We ran r2SCAN meta-GGA on wurtzite GaN with Sc on 25% of the cation sites, with the dopants filling whole columns along c (stress-free, Ga36Sc12N48 cell) (remark: not checked against measurements) and found that its stiffened longitudinal acoustic velocity along c is 7.51 km s⁻¹. We ran DFT (PBEsol) on wurtzite GaN with Gd on 16.7% of the cation sites ((0001) film at -2% biaxial strain, one quasi-random Ga40Gd8N48 cell) (remark: not checked against measurements) and found that its stiffened longitudinal acoustic velocity along c is 6.76 km s⁻¹. We ran r2SCAN+rVV10 on wurtzite Al0.67Sc0.33N with B on 16.7% of the cation sites ((0001) film at +1% biaxial strain, one quasi-random Al24Sc16B8N48 cell) (remark: not checked against measurements) and found that its stiffened longitudinal acoustic velocity along c is 8.33 km s⁻¹. We ran DFT-LDA on GaN in the wurtzite structure (relaxed lattice, no epitaxial constraint) (remark: not checked against measurements) and found that its stiffened longitudinal acoustic velocity along c is 8.14 km s⁻¹. We ran r2SCAN+rVV10 on w-AlN:B with B at 4.17% of cation sites ((0001) epitaxial film, -3% biaxial strain, alloy modeled by one Al46B2N48 SQS) (remark: not checked against measurements) and found that its stiffened longitudinal acoustic velocity along c is 11.93 km s⁻¹. We ran DFT-LDA on wurtzite AlN with 4.17% Ca and 4.17% Zr on the cation sublattice (zero external stress, random alloy modelled by one Al44Ca2Zr2N48 SQS) and found that its stiffened longitudinal acoustic velocity along c is 10.06 km s⁻¹. When wurtzite AlN with 8.33% B on the cation sublattice, the B atoms occupying only every other basal plane (relaxed lattice, Al44B4N48 simulation cell) is calculated with HSE06 hybrid DFT, the stiffened longitudinal acoustic velocity along c is 11.32 km s⁻¹. We ran r2SCAN+rVV10 on w-AlN:La with La at 16.7% of cation sites (zero external stress, random alloy modelled by one Al40La8N48 SQS) and found that its stiffened longitudinal acoustic velocity along c is 8.76 km s⁻¹. We ran DFT (PBEsol) on wurtzite GaN with Be on 4.17% of the cation sites and O on 4.17% of the anion sites (stress-free, one quasi-random Ga46Be2N46O2 cell) (remark: not checked against measurements) and found that its stiffened longitudinal acoustic velocity along c is 7.99 km s⁻¹. When wurtzite AlN with Be on 12.5% of the cation sites and Si on 12.5% of the cation sites (stress-free, one quasi-random Al36Be6Si6N48 cell) is calculated with r2SCAN meta-GGA, the stiffened longitudinal acoustic velocity along c is 10.97 km s⁻¹. When wurtzite GaN with 4.17% Ca and 2.08% Ta on the cation sublattice (zero external stress, random alloy modelled by one Ga45Ca2TaN48 SQS) is calculated with DFT-LDA (remark: not checked against measurements), the stiffened longitudinal acoustic velocity along c is 7.69 km s⁻¹. We ran DFT-LDA on w-GaN:Lu with Lu at 4.17% of cation sites (zero external stress, random alloy modelled by one Ga46Lu2N48 SQS) (remark: not checked against measurements) and found that its stiffened longitudinal acoustic velocity along c is 7.70 km s⁻¹.